Task: estimate the DFT (PBEsol) result for AuBa4Co (C2/m).
Answer: calculated bandgap energy 0.00 eV

Q: What does DFT (PBEsol) give for CsRbK2Ca4As4 (I4mm)?
A: The E_form is -0.84 eV/atom.